DFT results

- the gas-phase ligand exchange Cu(acac)2 + SiH(CH3)3 → CuH(acac) + Si(CH3)3(OC(CH3)(CHC(CH3)(O))), acac: acetylacetonate: ωB97X-D3(BJ) Cu-H distance (new bond, first product) 1.50 Å, BO_Mayer(Cu–H) of the new bond in product 1 0.94, Hirshfeld charge of Cu in the first product 0.52 e, r_Si–O (new bond in product 2) 1.68 Å, Si–O Mayer bond order in the second product (new bond) 1.01, Hirshfeld charge at the Si center of the second product 0.45 e